Calculated properties

With HSE06, we obtain for an In atom (bonded to 6 O at 2.04 to 2.38 Å; 1.5 Å from the defect's centre; 2.3 Å into the amorphous InGa3Zn2O8 from the interface) at a Ga vacancy with added 2 H (charge +2; spin moment 1 μB; 2.3 Å into the amorphous InGa3Zn2O8 from the interface) in a stack of a-HfO₂/a-InGa₃Zn₂O₈ stack (remark: one small model of the interface; includes a wider rearrangement of the stack; an unsure alignment; atoms move off their sites; the passivant doesn't stay bonded at the defect) a ground-state intrinsic atomic orbital charge q_IAO of In of 1.22 e.